Computed values

polar Pca2₁ Hf0.5Zr0.5O2 containing Fe on 18.8% of cation sites together with compensating O-site vacancies on 4.69% of O sites, no applied stress, one SQS realization with cell contents Hf13Zr13Fe6O61 / HSE06 (remark: not checked against measurements; an electronic state is unsure) / Hill bulk modulus 188 GPa / Hill shear modulus 86 GPa
aqueous oxidation of the Si-Si bond of Si(OH)-Si across the dimer of a nine-atom cage cut from Si(100) and capped with H (a cluster model of silicon) by H2O2, multistep oxidation in 1 M etchant with 3 extra explicit solvent waters / r2SCAN-D4/SMD//B3LYP-D4 (remark: this method missed its lab check) / Gibbs energy barrier at 25 °C (largest rise from the reactants or any minimum reached first) 60.7 kJ/mol / log10 of the Eyring rate per bond in s⁻¹ (25 °C, 1 mol/L of etchant) 2.2
intermetallic Al2Y (Fd-3m, No. 227), hop of a host Y atom into an adjacent Y vacancy, jump vector (-0.25, 0.25, 0.25) in fractional coordinates, jump length 3.4 Å / RPBE (remark: not checked against measurements) / energy barrier 0.58 eV
amorphous SiO2 slab bearing 4.1 OH per square nanometer of surface, band of the symmetric C-H stretch of CH3 bonded to N (2 modes per cell) at the reacting site after the step O-H* + SiMe2(NMe2)2 → O-SiMe(NMe2)2* + CH4, cell area 1.5 nm² / r2SCAN+rVV10 (remark: not checked against measurements; one small patch, and a learned potential made the glass; the product may have lower forms) / infrared intensity (per cell, field normal to the surface) 19 km/mol